{"formula": "crystalline TiW/HfO2", "xc": "r2SCAN meta-GGA", "remark": "a learned potential made the glass; this method failed its lab check", "effective work function [eV]": 3.726}
{"formula": "Ir (111) covered by cubic HfO2 (111) (distorted by relaxation)", "xc": "r²SCAN+rVV10", "remark": "this method missed its lab check", "static permittivity of the film's bulk crystal along the normal": 31.9, "electronic permittivity of the film's bulk crystal along the normal": 4.93}
{"formula": "monoclinic Al2O3 (100) covered by PaIr3 (100)", "xc": "r²SCAN+rVV10", "remark": "this method failed a lab check: work of separation", "work of separation [J/m²]": 1.03}
{"formula": "Au(001) on Nb2O5(110) (B-type pentoxide structure)", "xc": "r²SCAN+rVV10", "spacing [Å]": 2.26}
{"formula": "NbRh/AlN (10-10) contact", "xc": "r2SCAN meta-GGA", "interface energy [J/m²]": 1.90}
{"formula": "Cr(110) on NaCl(001) (rock salt structure)", "xc": "r²SCAN+rVV10", "remark": "this method failed a lab check: a work of adhesion's change between two substrates", "work of separation [J/m²]": 0.47, "work of adhesion (at most twice the metal's surface energy) [J/m²]": 0.47, "contact angle [degrees]": 148}
{"formula": "InGaAs2 (100) [zincblende (110)] grown on CdGeAs2 (110)", "xc": "r²SCAN+rVV10", "remark": "not checked against measurements", "valence offset (film less substrate) [eV]": 0.03, "conduction offset (film less substrate) [eV]": 0.15}
{"formula": "Sc0.9P0.1O1.6/GaN gate stack", "xc": "r²SCAN with hybrid band edges", "remark": "a learned potential made the glass", "hole barrier [eV]": 1.091}
{"formula": "In0.625Ga0.375P/In0.3125Ga0.6875As0.3125P0.6875 on GaAs(001)", "xc": "HSE06 + spin-orbit coupling", "electron barrier from the first layer into the second [eV]": 0.073, "hole barrier from the first layer into the second [eV]": -0.130, "calculated first layer's gap [eV]": 1.745, "calculated second layer's gap [eV]": 1.688}
{"formula": "Pm-3m YMg(100) on Cmc21 SrBi2Ta2O9(100)", "xc": "r²SCAN+rVV10 with HSE06 band edges", "remark": "this method failed a lab check: a barrier's change between two metals on one substrate", "electron barrier [eV]": 0.80, "hole barrier [eV]": 2.94}
{"formula": "PbSe (111) covered by Ni3Ge (111)", "xc": "r²SCAN+rVV10", "remark": "this method failed a lab check: work of separation", "work of separation [J/m²]": 0.82}
{"formula": "HfNi2Ga/SiGe (110) contact", "xc": "r²SCAN with HSE06 band edges", "remark": "this method failed its lab check", "electron barrier [eV]": 0.59, "hole barrier [eV]": 0.45}
{"formula": "Ir2Si/Si (110) contact, with interfacial In", "xc": "r2SCAN meta-GGA", "interface energy [J/m²]": -0.19}
{"formula": "Ge/Si0.46875Ge0.40625Sn0.125 on Ge(001)", "xc": "HSE06 + spin-orbit coupling", "electron barrier from the first layer into the second [eV]": -0.122, "hole barrier from the first layer into the second [eV]": 0.196, "calculated first layer's gap [eV]": 0.716, "calculated second layer's gap [eV]": 0.790}
{"formula": "WN (0001) covered by BaF2 (111)", "xc": "r²SCAN+rVV10", "remark": "an idealized interface; this method failed its lab check", "inverse interface capacitance with frozen ions [m²/F]": -1.9, "added equivalent oxide thickness with frozen ions [Å]": -0.7}
{"formula": "Pm-3n W(110) on Pmmn Cu3Ge(100)", "xc": "r²SCAN+rVV10", "work of separation [J/m²]": 4.41, "shortest distance across [Å]": 2.49, "contact potential [eV]": -0.83}